spin-polarized r²SCAN+rVV10 on geometries relaxed without spin run on (111)-oriented polar orthorhombic Hf0.5Zr0.5O2 (space group Pca2_1) between short-circuited (0001)-oriented ruthenium electrodes, 6 cation planes thick, ordered alloy, hcp Ru strained to fit the film, abrupt single-domain model, polarization counted from cubic fluorite, polarized from bottom to top, with one O vacancy just above cation plane 4 from the bottom (by its place in the cubic fluorite), on a site that is fourfold in the bulk, one per 45 Å², neutral cell (remark: not checked against measurements) finished: uncorrected vacancy formation energy referenced to O2 at 0 K = 6.50 eV
r²SCAN with semicore states run on amorphous In-Ga-Zn oxide (In:Ga:Zn = 2:1:3), Zn atom (bonded to 4 O at 1.88 to 2.11 Å), defect-free, quenched sample 4 (remark: such values missed their lab check; a learned potential made the glass) finished: ⁶⁷Zn NMR quadrupolar coupling parameter C_Q = -29.3 MHz
DFT-PBEsol run on Zn at the coincidence interface of Mo(110) with Ru(0001), one solute atom per 1.05 nm², matched at 15:16 surface cells, rotated by 24.7°, Ru strained by 3% and 0.9% (remark: the same calculation in r2SCAN missed its lab check; an idealized interface, with no sites tried inside the Ru) finished: Rice-Wang strengthening energy per solute atom (positive = strengthening, negative = embrittling), solute remaining on the Ru surface = -0.40 eV
DFT-r2SCAN run on iridium (Fm-3m, No. 225), cleavage fracture on a (111) plane decorated with Ag_Ir substitutional defects, silver sheet concentration 3.91/nm², equivalent to 1 in every 4 primitive planar cells, neutral supercell, split at an interlayer distance of 2.22 Å and then relaxed, Ag on the exposed face finished: WF (of the face with Ag) = 5.30 eV
LAK on r²SCAN geometries run on a-InGaO (In:Ga = 1:5), O atom (bonded to 2 In and 1 Ga; 3.36 Å from the defect) at an O vacancy holding one H (charge +1; as H on metal; the missing O was bonded to 1 In and 2 Ga; nearest metals Ga at 1.7 Å, Ga at 1.8 Å, In at 2.6 Å, Ga at 3.3 Å and In at 3.7 Å) (remark: such values missed their lab check; a learned potential made the glass) finished: nuclear quadrupole coupling constant C_Q of ¹⁷O = 4.97 MHz
r²SCAN+rVV10 run on bare CoSi2(111), ending in a Si-Co-Si trilayer, surface Co atom (bonded to 7 Si, and to I of the adsorbate; 0.6 Å below the adsorbate-free surface's top heavy atom) beside reacted TiI4 (split into I3Ti (on Co and Si) and I (on Co and Si)), coverage 0.91 per nm² (remark: other products may be lower) finished: minimum Co–Si bond length = 2.19 Å, d_max(Co–Si) = 2.36 Å, length of the Co-I bond to the adsorbed species = 2.66 Å
DFT-r2SCAN run on C on O's site with added H near the interface of amorphous Al2O3 on amorphous InGaZn4O7, 0.3 Å into the amorphous Al2O3 from interface 1 (remark: one site in one model; not checked against measurements) finished: binding energy of H relative to a free H atom (positive if bound), charge state +1 before and after binding = 3.40 eV, binding energy of H relative to a free H atom (positive if bound), charge state 0 before and after binding = 2.78 eV, binding energy of H relative to a free H atom (positive if bound), charge state -1 before and after binding = 3.66 eV
DD-r²SCAN + one-dimensional multiphonon theory with HSE06 coupling run on wurtzite aluminum nitride, complex formed by the hydrogen interstitial and a titanium substitutional on aluminum, total magnetization (μB): 1 for q = +1, 0 for q = 0, metastable minimum for q = +1 (remark: one charge is never the lowest (negative U); such values missed their lab check badly, and real capture can be far faster) finished: hole-capture cross section of the 0 charge state at 300 K, direct multiphonon process = 4.9e-17 cm²
r²SCAN molecular dynamics run on clean amorphous InGaZnO4 surface, one impact of a neutral 25 eV Ar atom, normal incidence, impact line 1.57 Å from a Ga atom 1.9 Å below the top and 1.76 Å from an O atom 2.2 Å below the top, slab at 0 K (remark: one trajectory, not a mean; a learned potential made the glass) finished: Ar projectile depth at deepest penetration (from the topmost host atom, positive downward) = 5.67 Å, minimum projectile–Ga separation during the impact = 1.82 Å, minimum projectile–In separation during the impact = 2.45 Å, minimum projectile–O separation during the impact = 1.88 Å, minimum projectile–Zn separation during the impact = 2.13 Å, max. recoil energy (target O atoms) = 4.30 eV
optB88-vdW on rev-vdW-DF2 geometries run on clean Ni(111), ordered monolayer of C6H6O (R-OH → RO* + ½ H2, R = phenyl), Γ = 4.81 molecules nm⁻², 2/cell (remark: not checked against measurements; uncertain by about 0.2 μB) finished: change in spin moment of the ferromagnetic slab upon adsorption = 0.3 μB per molecule
HSE06 on r²SCAN+rVV10 geometries run on polar o-Hf0.5Zr0.5O2 with 3.12% of the cations replaced by Sr and 1.56% of the O sites left vacant as compensation, ε = 0% (biaxial), (111) film, Zr16Hf15SrO63 SQS supercell, uniform P reversal along the tetragonal-mediated path (remark: not checked against measurements) finished: polarization switching barrier = 53.5 meV per formula unit
HSE06 on r²SCAN+rVV10 geometries run on wurtzite ZnO with 8.33% Cd on the cation sublattice, (0001) film, in-plane biaxial strain +3%, a single quasi-random Zn44Cd4O48 configuration, best (lowest) unconstrained path found for reversing P in 48 f.u. finished: calculated energy gap (at the transition state) = 2.39 eV
detailed balance with unit sticking on RPBE//rev-vdW-DF2 run on Al(C2H5)2I on the (101) face of Al/Cu-terminated θ-CuAl2 (remark: the same calculation in rev-vdW-DF2 missed its lab check on binding energies; a bond is so stretched that an adsorbate may be little more than its pieces) finished: log10(kd/s⁻¹) for desorption at 200 °C = 11.5, log10(kd/s⁻¹) for desorption at 300 °C = 12.3, log10(kd/s⁻¹) for desorption at 400 °C = 12.9
DFT-HSE06 run on ferroelectric orthorhombic hafnium dioxide, complex formed by a carbon substitutional on oxygen and a carbon substitutional on oxygen, charge -1, spin 1/2, on the O site with 4 Hf at a mean 2.18 Å and the O site with 4 Hf at a mean 2.18 Å, about C1 symmetry, nucleus: Hf with 6 O at 2.04 to 2.26 Å and 1 C at 2.45 Å, 3.55 Å from the atom with the most spin, mean of 2 alike (remark: the electron may be partly the host's own) finished: local spin population from Voronoi analysis = 0.068 electrons, Ns↑ − Ns↓ in the atom's PAW sphere = 0.003 electrons, site-projected net spin of p character (PAW sphere) = 0.003 electrons, d-projected spin magnetization within the atom's PAW sphere = 0.053 electrons
DFT-PBEsol run on NH2/NH-terminated β-Si3N4(0001) (6.0 NH2 nm⁻², 6.0 NH nm⁻²), band of the rock of NH2 bonded to Si (mixed with the Si-N stretch of NH2 bonded to Si; the higher in wavenumber of 2 such; 4 modes per cell) at the reacting site after the step N-H* + MoF6 → N-MoF5* + HF, slab model with a cell area of 1.5 nm² (remark: such values missed their lab check in r2SCAN+rVV10; other bonds also changed, which the equation doesn't show; the product may have lower forms) finished: harmonic vibrational frequency (intensity-weighted average) = 879 cm-1
r²SCAN+rVV10//rev-vdW-DF2 run on the reaction AlCl3* → AlCl2* + Cl* on Al/Rh-terminated RhAl(110) precovered with 15.8 Rh per nm², 1.01 nm² cell (remark: the same calculation in rev-vdW-DF2 missed its lab check on clean surfaces' barriers) finished: transition-state energy referenced to the vapor-phase reactant = -2.76 eV
r²SCAN+rVV10 run on H-Si(100) surface (2×1, 1 H on each dimer atom), etch step Br2(g) → Br (held as an anion, near the surface but with no covalent bond to it) + Br (on a further Si and a further Si), with the surface's Si-Si parted (the first reaction of Br2 near the Si-Si back bond of (*Si)2(*SiH)SiBr), lateral cell size: 1.18 nm² (remark: so low a frequency is only rough) finished: TS imaginary frequency (lower bound) = 47 cm-1
LAK on r²SCAN geometries run on amorphous In-Zn oxide (In:Zn = 1:5), O atom (bonded to 1 In and 2 Zn; to 1 In and 3 Zn without the defect; 1.60 Å from the defect) at interstitial H (charge -1; as a hydroxyl; nearest metals Zn at 2.4 Å, Zn at 2.5 Å, Zn at 2.7 Å, Zn at 2.8 Å and Zn at 2.8 Å) (remark: such values missed their lab check; a learned potential made the glass; it may ionize in a larger cell; metals trap two of the electrons, and in HSE06 such forms are almost never as stable as charge +1) finished: nuclear quadrupole coupling constant C_Q of ¹⁷O = -3.46 MHz
DFT-HSE06 run on β-gallia (C2/m, No. 12), complex formed by a vacant gallium site and a calcium substitutional on gallium, 4-fold O-coordinated Ga site (mean distance 1.84 Å) and 6-fold O-coordinated Ga site (mean distance 2.00 Å), total magnetic moment 1 μB for q = +1 and 2 μB for q = 0 (remark: the same atoms are lower as another defect; the spin is unsure; may be a broken-symmetry spin state) finished: donor level (0/1+) above Ev = 1.09 eV, donor ionization energy (0/1+) = 3.11 eV
r²SCAN+rVV10//rev-vdW-DF2 run on SiH3Cl* dissociation to SiH3* + Cl* on the (10-12) face of Si-terminated NbSi2 carrying 7.8 CH3O per nm², periodic surface cell of 1.53 square nanometres (remark: the same calculation in rev-vdW-DF2 missed its lab check on clean surfaces' barriers; the saddle has no imaginary mode on a rigid slab; the surface itself rearranges; the layer rearranges into a higher form than its reference, and a lower one may exist; the barrier may be too low, as DFT didn't follow the whole path) finished: transition-state energy referenced to the vapor-phase reactant = 1.63 eV
r²SCAN with semicore states run on a-InZnO (In:Zn = 1:3), In atom (bonded to 5 O at 2.10 to 2.20 Å), no defects, quench #7 (remark: such values missed their lab check, which had only other elements; a learned potential made the glass) finished: quadrupole coupling constant C_Q of ¹¹⁵In = -88 MHz
r²SCAN+rVV10 run on H-covered 4H-SiC(000-1) with one adatom bound to each topmost C, etch step (*Si)3CH + HF(g) + HF(g) → (*Si)3CF + HF(g) + H2(g) (HF replacing H, with a second HF as the proton's relay), lateral cell size: 0.98 nm² (remark: on the hexagonally stacked one of this polytype's two terraces) finished: change in outward dipole moment per cell after the reaction step and removal of any gaseous product, relative to the surface before the step = -0.23 e Å
r²SCAN with semicore states run on a-InGaO (In:Ga = 1:2), O atom (bonded to 3 Ga at 1.84 to 1.93 Å), no defects, quench #7 (remark: such values missed their lab check; a learned potential made the glass) finished: nuclear quadrupole coupling constant C_Q of ¹⁷O = 6.69 MHz
LAK on r²SCAN geometries run on In-Ga-Zn oxide (amorphous, 2:3:1 metal atomic ratio), In atom (bonded to 6 O; 2.80 Å from the defect) at an O vacancy holding two H (charge +2; as one H on metal and a hydroxyl; the missing O was bonded to 1 In and 2 Ga; nearest metals Ga at 1.9 Å, In at 2.1 Å, Ga at 2.5 Å, In at 3.1 Å and Ga at 3.5 Å) (remark: such values missed their lab check, which had only other elements; a learned potential made the glass) finished: quadrupole coupling constant C_Q of ¹¹⁵In = -186 MHz